DFT results

Ti3In (P4/mmm) / optB86b-vdW / N(E) within ~0.2 eV of E_F 1.016 states/eV per atom / mean magnitude of the group velocity on the Fermi surface 2.581 10⁵ m/s
YbNi4Zn (F-43m), on the lattice of YbNi4Au / r²SCAN (remark: doubtful; 4f moments left out) / magnetic moment 0.24 μ_B/atom
Pd5Hg (C2/m) / HISS / N(E) within ~0.4 eV of E_F 0.720 states/eV per atom
Cu2AlBiO6 (R3) / r²SCAN / mean atomic volume 10.7 A^3/atom